Q: What does r2SCAN give for Ra₃Er₄O₉ (radium erbium oxide) in R3̄?
A: The formation enthalpy is -3.48 eV/atom.

Task: estimate the r2SCAN result for EuAc₃O₄Se₂ in P3m1.
Answer: formation enthalpy -3.18 eV/atom

Q: What does r2SCAN give for Cs₂MgBrCl₃ in Pnma?
A: The formation enthalpy is -2.18 eV/atom.

Q: What does r2SCAN give for KHfReO₆ (potassium hafnium rhenium oxide) in Ima2?
A: The formation enthalpy is -2.50 eV/atom.

Q: What does PBE give for ScNiSi₂ (scandium nickel silicide) in Cmcm?
A: The formation enthalpy is -0.75 eV/atom.

Task: estimate the r2SCAN+rVV10 result for Ga₂SnTeSe₂ in P3m1.
Answer: formation enthalpy -0.47 eV/atom

Q: What does PBE give for LiSbO₃ in R3c?
A: The formation enthalpy is -1.61 eV/atom.

Q: What does r2SCAN give for LaRhAs (lanthanum rhodium arsenide) in I4₁md?
A: The formation enthalpy is -1.29 eV/atom.